Computed values

Compound, Symmetry, Case, Theory, Remark, Result
NaTaN2, R-3m, at 2.5 GPa, r2SCAN meta-GGA, -, volume change -1.732 %
Rb2H4SeSI2, Pmm2, -, DFT (PBEsol), -, ε∞ (isotropic average) 2.943; long-wavelength index of refraction (isotropic average) 1.715
TaNi₆Tl intermetallic, #123, -, HSE06 hybrid DFT, -, D(E) averaged from about 0.2 eV below to about 0.2 eV above EF 0.117 states/eV per atom
HfS₂SnTe₂, #156, [112̄0] axis strained uniaxially by +3%, r2SCAN+D3(BJ), without LO-TO splitting, maximum zone-center phonon frequency (no LO-TO splitting) 294 cm^-1